Computed values

crystal, space group, functional, share of sunlight that a flat surface absorbs [%], transmittance of daylight through a film 10 nm thick [%], plasmonic quality −ε1/ε2 at 633 nm, reflectance at 633 nm [%], mean ε2 of the transitions between bands from 800 to 2500 nm, mean absorption of a small sphere in water from 700 to 1350 nm [μm² per μm³]
Ti2NbRe, Fm-3m, r²SCAN, 34, 27, 0.00, 47, 39.9, 5.6